First-principles data

When orthorhombic BiMg2VO6 (Cmcm) is calculated with r2SCAN + spin-orbit coupling, the spin splitting of the valence band is 0.00 meV, the VB spin-splitting coefficient α is 0.00 eV Å, the conduction-band spin splitting is 0.00 meV and the conduction-band spin-splitting coefficient α is 0.00 eV Å.
We ran r2SCAN + spin-orbit coupling on monoclinic Ba3P14 (P2_1/c) and found that its spin splitting of the valence band is 0.00 meV, its VB spin-splitting coefficient α is 0.00 eV Å, its conduction-band spin splitting is 0.00 meV and its conduction-band spin-splitting coefficient α is 0.00 eV Å.